At the r2SCAN-D4//PBE0-D3(BJ) level, the gas-phase reaction SnCl3(OSiH3) → SnCl2(OSiH3) + Cl shows a bond-breaking enthalpy at 298 K of 344.2 kJ mol⁻¹.

At the BEEF-vdW on rescaled rev-vdW-DF2 geometries level, Ga-doped ferromagnetic Co(0001) (one Co site substituted, 4.0 Å below the surface) (remark: the same calculation in rev-vdW-DF2 missed its lab check on pure metals) shows a Ga_Co defect formation energy with chemical potentials from gas-phase GaH3 minus 3/2 H2 for Ga and the ferromagnetic elemental solid for Co of -1.62 eV.

At the PBE0-D3(BJ) level, the gas-phase reaction SiH3OCH3 → SiH3O + CH3 (remark: not checked against measurements) shows a reaction enthalpy Δ_rH at T = 298 K of 377.0 kJ mol⁻¹ and a reaction entropy at 298 K and 1 bar of 150 J/(mol K).

According to HISS, a fluorine-for-oxygen substitution (FO) in monoclinic hafnia (on O bonded to 3 Hf at 2.08 Å on average, magnetization 1 μB per cell at charge 0 and 0 μB per cell at charge -1) (remark: a lower electronic state was found; such barriers missed their lab check, and real ones can be far lower) has a ΔE_b for electron capture, q = 0 (classical, from potential energy curves along the configuration coordinate) of 0.13 eV and a nonradiative electron capture barrier in the Marcus approximation, charge state 0 before capture of 0.13 eV.